cobalt disilicide (#225), free-standing 0.75 nm thick (110) film, slab of 4 atomic layers, ordered N adlayer (5 atoms/nm²) on the top surface; DFT (r2SCAN); vertical distance of nitrogen above the slab's uppermost atom: 0.80 Å; shortest N(ads)–Si interatomic distance: 1.65 Å